## second transition state in the aqueous cleavage of the Si-O bond of SiF3-OB(OH)2 (a cluster model of borosilicate glass) by acid hydrolysis with H3O⁺, 3 further explicit waters, etchant at 1 mol/L, associative path; at this point: H transfer
ωB97M-V/SMD//B3LYP-D4 results
WBI(Si–O_leaving): 0.67
IAO charge on the central Si atom: 2.05 e
IAO charge q(O) of the leaving atom: -0.88 e

## intermediate in the aqueous cleavage of the Si-O bond of Si(OSiH3)3-OH (a cluster model of SiO2) by OH⁻ with N(CH3)4⁺, 3 further explicit waters, etchant at 1 mol/L, its parts already together, associative path; at this point: adduct
ωB97M-V/SMD//B3LYP-D4 results
WBI(Si–O_leaving): 0.67
IAO charge on the central Si atom: 1.84 e
IAO charge q(O) of the leaving atom: -0.87 e

## first transition state for breaking the Si-O bond between Si(OSiH<sub>3</sub>)(OH)<sub>2</sub> and OH (SiO<sub>2</sub> cluster model) by HF<sub>2</sub>⁻ in the presence of NH<sub>4</sub>⁺ in water, 3 further explicit waters, etchant at 1 mol/L, its parts already together, associative path; at this point: Si-F forms and H transfer
ωB97M-V/SMD//B3LYP-D4 results
WBI(Si–O_leaving): 0.70
IAO charge on the central Si atom: 1.91 e
IAO charge q(O) of the leaving atom: -0.88 e
bond order (Wiberg) of the nascent Si–F bond: 0.20

## first intermediate in the aqueous cleavage of the Si-O bond of Si(NH2)3-OSiH3 (a cluster model of silicon oxynitride) by HF2⁻ with NH4⁺, 3 further explicit waters, etchant at 1 mol/L, its parts already together, associative path; at this point: adduct
ωB97M-V/SMD//B3LYP-D4 results
WBI(Si–O_leaving): 0.65
IAO charge on the central Si atom: 1.80 e
IAO charge q(O) of the leaving atom: -1.03 e
WBI(Si–F, new bond): 0.47

## the first intermediate in the aqueous cleavage of the Si-O bond of Si(OH)2F-OH by water (helped by H3PO4), 3 further explicit waters, etchant at 1 mol/L, associative path; at this point: adduct
ωB97M-V/SMD//B3LYP-D4 results
WBI(Si–O_leaving): 0.73
IAO charge on the central Si atom: 1.94 e
IAO charge q(O) of the leaving atom: -0.92 e

## solute SiH(CH<sub>3</sub>)<sub>2</sub>-OSiH<sub>3</sub> in liquid H2O, prior to attack on the bond marked by the dash
ωB97M-V/SMD//B3LYP-D4 results
WBI(Si–O_leaving): 0.71
IAO charge on the central Si atom: 1.42 e
IAO charge q(O) of the leaving atom: -1.01 e
orbital energy of the HOMO: -10.394 eV
LUMO energy level (E<sub>LUMO</sub>, potentially a diffuse state): 1.067 eV

## first transition state in the aqueous cleavage of the Si-O bond of SiF3-OSn(OH)3 (a cluster model of a silicate of Sn) by water (helped by H3PO4), 3 further explicit waters, etchant at 1 mol/L, associative path; at this point: Si-O forms
ωB97M-V/SMD//B3LYP-D4 results
WBI(Si–O_leaving): 0.85
IAO charge on the central Si atom: 2.04 e
IAO charge q(O) of the leaving atom: -1.04 e
bond order (Wiberg) of the nascent Si–O bond: 0.22

## second intermediate in the aqueous cleavage of the Si-O bond of Si(OSiH3)(OH)F-OSiH3 (a cluster model of SiO2) by two HF, 3 further explicit waters, etchant at 1 mol/L, its parts already together, associative path; at this point: adduct
ωB97M-V/SMD//B3LYP-D4 results
WBI(Si–O_leaving): 0.41
IAO charge on the central Si atom: 1.98 e
IAO charge q(O) of the leaving atom: -0.85 e